DFT results

Formula & Symmetry & Case & Theory & Remark & Result \\
\hline
Ta & Im-3m & under a constant hydrostatic pressure of 8 GPa, in tension along [111], other stresses relaxed, stress and strain counted from the hydrostatic state & RPBE & past the first instability in r2SCAN & true tensile stress (at 37.5% tensile strain) 31.5 GPa; true tensile stress (at 40% tensile strain) 30.1 GPa \\
Si (elemental silicon) & - & gold-fluorine pair (Au$_{\mathrm{Si}}$–F$_{\mathrm{i}}$), charge 0, spin 1, about Cs symmetry, nucleus: Au with 5 Si at 2.41 to 2.96 Å and 1 F at 2.50 Å, part of the defect, 2.41 Å from the atom with the most spin & r2SCAN on HSE06 geometries & transition-metal guests' couplings missed their lab check; the ground state is unsure; the orbital term is left out, and may be large & isotropic ¹⁹⁷Au hyperfine coupling a -76.4 MHz; axial ¹⁹⁷Au hyperfine coupling b (A∥ = a + 2b) -7.65 MHz \\
amorphous InGaO_x (In/Ga = 1/1) & - & O atom (bonded to 2 In and 1 Ga; 2.91 Å from the defect) at an O vacancy holding two H (charge 0; as two H on metals; the missing O was bonded to 1 In and 2 Ga; nearest metals Ga at 1.9 Å, Ga at 2.0 Å, In at 2.2 Å, In at 3.5 Å and Ga at 3.7 Å) & r2SCAN & such values missed their lab check; a learned potential made the glass & quadrupole coupling C_Q of ¹⁷O 3.76 MHz; field-gradient asymmetry η 0.07 \\
MgO (magnesium monoxide) & Fm$\bar{3}$m & cleavage along the (110) plane, 4.20 Å × 5.93 Å simulation cell, separated along a stepped cut & r2SCAN & not checked against measurements & relaxed work of separation (both faces together, for the lowest structure found in r2SCAN) 3.72 J/m² \\
zinc-blende carborundum & - & gadolinium atom occupying a silicon lattice site (Gd$_{\mathrm{Si}}$) & r2SCAN & this charge state isn't settled & distance from the Gd atom to its nearest neighbour, C (charge +2) 2.25 Å; displacement of the Gd atom from the lattice site (charge +2) 0.20 Å \\
clean, fully strained Si$_{0.75}$Ge$_{0.25}$(001)-2×1, lattice-matched in plane to Si (strain −1.0%) & - & reaction SiH4(g) → SiH3* + H* (dissociative adsorption; SiH3 goes to the Ge atom and H to the Si atom) at the two atoms of one dimer (bare Si and bare Ge), periodic surface cell, 2.36 nm² & transition-state theory on rev-vdW-DF2//r2SCAN+rVV10 & r2SCAN+rVV10 missed its lab check on barriers; one random arrangement of the alloy & log10 of the rate of crossing the barrier in s⁻¹ (from the gas at 1 Torr, per free site, 400 °C) 1.7; log10 of the rate of crossing the barrier in s⁻¹ (from the gas at 1 Torr, per free site, 600 °C) 2.0; log10 of the rate of crossing the barrier in s⁻¹ (from the gas at 1 Torr, per free site, 800 °C) 2.3; log10 of the rate of crossing the barrier in s⁻¹ (from the gas at 1 Torr, per free site, 1000 °C) 2.5; log10 of the rate constant of crossing the barrier in s⁻¹ (from the adsorbed state, 400 °C) 8.9; log10 of the rate constant of crossing the barrier in s⁻¹ (from the adsorbed state, 600 °C) 9.7 \\
Al-terminated Al$_3$Ti(110) surface with one Al atom at 5.4 Å depth replaced by Cl & - & - & r2SCAN+rVV10 on rescaled rev-vdW-DF2 geometries & the same calculation in rev-vdW-DF2 missed its lab check on pure metals & substitution energy (Cl taken from gaseous HCl minus ½ H2, Al returned to solid Al) 2.52 eV \\
pair of neutral C and Zr atoms in vacuum & - & lowest-lying state found, unrestricted orbitals & scalar-relativistic r2SCAN & spin-contaminated, so the true ground state's may differ & net number of unpaired spins (0.5 Å apart) 0.00; net number of unpaired spins (0.6 Å apart) 0.00; net number of unpaired spins (1.1 Å apart) 0.00; net number of unpaired spins (1.5 Å apart) 0.00 \\
cubic BAs & F-43m & C on As's site, charge -1, no free-carrier scattering & HSE06 (partly with r2SCAN force constants) + T-matrix and Boltzmann transport & the same calculation in r2SCAN missed its lab check on dopants that give free carriers; from a small supercell, whose images affect the defect strongly & threshold defect concentration (lowering the lattice thermal conductivity at 300 K by 10%) 7e+17 cm⁻³; threshold defect concentration (lowering the lattice thermal conductivity at 300 K by 50%) 7.9e+18 cm⁻³ \\
Cu$_2$O(100) surface bearing 5.6 bridging OH groups per nm², representing the native oxide of copper & - & reaction O-H* + MoCl5 → O-MoCl4* + HCl at a full inhibitor layer of butylphosphonic acid (bound by BuPO3H2 + OH* → PC4H10O3* + H2O; 5.6 per nm²), less one molecule per cell,, 1.43 nm² surface unit cell, gas-phase pressure of 10 Pa & transition-state theory on rev-vdW-DF2//r2SCAN+rVV10 & not checked against measurements; a higher saddle may lie on the way; a surface atom is drawn up, over an unknown barrier; an unconfirmed saddle; its electronic state is in doubt; the adsorbed precursor is ionized, so this holds only at about one per cell; the reference layer relaxed to a lower form; with estimated vibrations & Arrhenius activation energy of the reaction from the adsorbed state (400 °C) 1.17 eV; log10 of the rate constant of the reaction from the adsorbed state in s⁻¹ (400 °C) 2.6 \\
decomposition of surface-bound PO to O* and P* on Si-terminated C54 TiSi$_2$ (111) & - & - & harmonic transition-state theory on optB88-vdW//rev-vdW-DF2 & the same calculation in rev-vdW-DF2 missed its lab check on barriers & log10 of the forward rate constant in s⁻¹ (200 °C) 11.2; log10 of the forward rate constant in s⁻¹ (300 °C) 11.5; log10 of the forward rate constant in s⁻¹ (400 °C) 11.7; log10 of the backward rate constant in s⁻¹ (300 °C, per site at unit coverages) 3.1 \\
Ta$_4$AlC$_3$ MAX phase & - & r2SCAN-optimized geometry & r2SCAN & - & product ρλ of resistivity and mean free path (constant mean free path, along a) 15.8 ×10⁻¹⁶ Ω m²; product ρλ of resistivity and mean free path (constant mean free path, along c) 22.1 ×10⁻¹⁶ Ω m²; product ρλ of resistivity and mean free path (constant mean free path, from the conductivity's mean over directions) 17.5 ×10⁻¹⁶ Ω m² \\